Simulation summary

[PBEsol] A15 Mo3Os (#223), Ru_Os defect, sublattice concentration 1/8: unit-cell parameter a = 4.941 Å, ⟨dNN⟩ (dopant site, 12-fold coordination) = 2.762 Å, relative change in mean atomic volume = -0.094 %
[PET-OMAD-S (machine-learned potential)] Pb7S6Se (#12), S_i (q = 0) defect, 28 atoms per supercell, pure elements as reference: ΔEf = 1.20 eV